Calculated properties

Task: estimate the r2SCAN shifted to the HSE06 gap result for LiInRh$_{4}$O$_{8}$ (lithium indium rhodium oxide) (No. 216).
Answer: direct absorption at 589 nm 0.00 per μm and efficiency of an ideal solar cell 0.5 μm thick by direct absorption 13.8 %

Task: estimate the r2SCAN+rVV10 shifted to the HSE06 gap result for Zn$_{4}$TeSe$_{3}$ (No. 215).
Answer: direct absorption at 589 nm 0.00 per μm and efficiency of an ideal solar cell 0.5 μm thick by direct absorption 18.5 %

Task: estimate the r2SCAN shifted to the HSE06 gap + SOC result for K$_{2}$BiNpO$_{6}$ (potassium bismuth neptunium oxide) (No. 225).
Answer: direct absorption at 589 nm 0.44 per μm and efficiency of an ideal solar cell 0.5 μm thick by direct absorption 9.6 %